chromium (110)/potassium tantalate (110) was studied in r2SCAN+rVV10 (remark: this method failed a lab check: a work of adhesion's change between two substrates), where its wetting angle equals 112 °. potassium (110)/rock salt-type tantalum nitride (001) was studied in r2SCAN+rVV10, where its wetting angle equals 0 ° and its equilibrium interface separation deq equals 2.78 Å.